First-principles data

Crystal & System & Theory & Remark & Result \\
\hline
a vacancy of Li at the 180° domain wall on (11-20) in R3c LiTaO3 & the Y wall, charge -1, defect at (0.25, 0.25, 0.25) of the non-polar parent's rhombohedral cell, one defect per 81 Å² of wall & LDA on r2SCAN+rVV10 geometries & not checked against measurements; uncorrected for its images' field, which can attract the wall & Eb to the domain wall (positive if attractive) 0.055 eV; absolute difference in defect energy between the two domains 0.000 eV \\
H interstitial near the Si(001) interface with Si4O5N2 & 5.5 Å into the Si from interface 1, bonded to 2 Si at charge +1, bonded to 1 Si at charge -1 & HISS & one site in one model; its depth differs with its charge; the same calculation in HSE06 missed its lab check & U_eff (q = 0) -0.07 eV \\
amorphous InGaZnO_x (In/Ga/Zn molar ratio 2/2/1) & O atom (bonded to 1 In and 2 Ga at 1.87 to 2.14 Å), defect-free, quenched sample 7 & r2SCAN with semicore states & such values missed their lab check; a learned potential made the glass & ¹⁷O quadrupole coupling constant (C_Q) 5.12 MHz \\
adlayer of EtCp on Al/Co-terminated CoAl(110) & 1.6 nm² cell & RPBE//rev-vdW-DF2 & not checked against measurements & average formation energy per adsorbate with respect to CH4 and H2 gases, 0.6 adsorbates/nm² 8.01 eV; average formation energy per adsorbate with respect to CH4 and H2 gases, 1.3 adsorbates/nm² 8.06 eV; average formation energy per adsorbate with respect to CH4 and H2 gases, 1.9 adsorbates/nm² 8.02 eV; average formation energy per adsorbate with respect to CH4 and H2 gases, 2.5 adsorbates/nm² 8.27 eV; average formation energy per adsorbate with respect to CH4 and H2 gases, 4.4 adsorbates/nm² 8.96 eV \\
gaseous CoOF⁺ & quartet, cation of: fluorooxocobalt & PBE0-D3(BJ)//ωB97X-D3(BJ) & the doublet is spin-contaminated, so the true gap may differ much; a ground state's spin is unsure & relative electronic energy of the doublet state (quartet = 0) 0.21 eV \\
aqueous cleavage of the Si-H bond of SiH(SiH3)2-H (a cluster model of silicon) by HF with acetic acid & 3 further explicit waters, etchant at 1 mol/L, its parts already together, associative path & PBE0-D3(BJ)/SMD//B3LYP-D4 & this method missed its lab check & ΔG of the reactant complex vs. separated reactants (25 °C) 30.6 kJ mol⁻¹; relative Gibbs energy of the intermediate adduct (25 °C, separated reactants taken as zero) 84.9 kJ mol⁻¹; product-complex free energy at 25 °C, referenced to the free reactants -14.8 kJ mol⁻¹ \\
amorphous InGaZnO4 of low density (5.53 g/cm³) & O atom (of a hydroxyl; neighbours Zn at 2.09 Å (which has 4 O), In at 2.11 Å (5 O), In at 2.27 Å (5 O); H at 0.970 Å; 0.97 Å from the defect) at an O vacancy holding two H (charge +2; as one H on metal and a hydroxyl; the missing O was bonded to 1 In, 1 Ga and 1 Zn; nearest metals Zn at 1.9 Å, In at 2.1 Å, Ga at 2.7 Å, Zn at 3.4 Å and Zn at 3.4 Å) & HSE06 on r2SCAN geometries & such values missed their lab check; a learned potential made the glass & ¹⁷O quadrupole coupling constant (C_Q) -6.68 MHz; asymmetry parameter of the nuclear quadrupole interaction 0.56 \\
the gas-phase dissociative electron attachment e⁻ + C5F12 → CF3CF2CFCF2CF3⁻ + F & parent molecule: perfluoropentane & PBE0-D3(BJ)//ωB97X-D3(BJ) & not checked against measurements & thermochemical threshold at 0 K 2.07 eV \\
gaseous YI(OH) & name: hydroxoiodoyttrium & ωB97M-V//ωB97X-D3(BJ) & not checked against measurements & AIE 6.04 eV \\
amorphous Ga-Zn oxide (Ga:Zn = 1:1) & H atom (neighbours Zn at 1.77 Å (which has 3 O), Zn at 1.87 Å (4 O); nearest O at 2.51 and 2.60 Å) with the most spin in its sphere at interstitial H (charge 0; as H on metal; nearest metals Zn at 1.8 Å, Zn at 1.9 Å, Zn at 3.0 Å, Ga at 3.2 Å and Zn at 3.3 Å) & LAK on r2SCAN geometries & a learned potential made the glass; the structure isn't a minimum in HSE06; this form is never the stable one in HSE06 & s-orbital spin population in the atom's PAW sphere 0.187 electrons \\
OH-terminated amorphous HfO2 (6.7 OH nm⁻²) & reaction GeH4 → GeH3* + H*, 1.19 nm² cell & ωB97M-V//r2SCAN+rVV10 & r2SCAN+rVV10 missed its lab check on barriers; one patch of a glass that a learned potential made & barrier height measured from the adsorbed state 1.43 eV; ΔETS (vs. separated reactants) 0.97 eV \\
(110) facet of RhAl, Al/Rh-terminated, with adsorbed NO & 1.01 nm² cell & rev-vdW-DF2 & at best metastable in rev-vdW-DF2 & electron work function at a surface coverage of 15.8 nm⁻² 6.39 eV; average QTAIM (Bader) charge per adsorbate at 15.8 nm⁻² -0.57 e \\
second transition state in the aqueous cleavage of the Si-C bond of Si(OH)F2-CH2SiH3 (a cluster model of SiC or SiCO) by F⁻ & 3 further explicit waters, etchant at 1 mol/L, associative path; at this point: Si-O forms, Si-C breaks and H transfer & B3LYP-D4/C-PCM & - & Si-C bond distance (bond to the leaving group) 2.261 Å; magnitude of the unstable-mode frequency 1415 1/cm; forming Si–O bond distance 1.863 Å; forming bond–leaving group bond angle 77 deg \\
neutral Si atom interacting with a neutral Tc atom in vacuum & lowest electronic state found, spin-unrestricted & scalar-relativistic r2SCAN & - & Nα − Nβ at R = 1.8 Å 3 \\
amorphous oxide of Ga and Zn in the atomic ratio 1:2 & O atom (bonded to 2 Ga and 2 Zn at 1.83 to 2.13 Å), defect-free, quenched sample 1 & r²SCAN & such values missed their lab check; a learned potential made the glass & ¹⁷O quadrupole coupling constant (C_Q) -2.60 MHz; asymmetry parameter of the nuclear quadrupole interaction 0.81 \\
amorphous InGaZnO_x (In/Ga/Zn molar ratio 3/1/1) & O atom (bonded to 1 In, 1 Ga and 1 Zn at 1.84 to 2.21 Å), defect-free, quenched sample 3 & r²SCAN & such values missed their lab check; a learned potential made the glass & ¹⁷O quadrupole coupling constant (C_Q) 4.42 MHz; asymmetry parameter of the nuclear quadrupole interaction 0.81 \\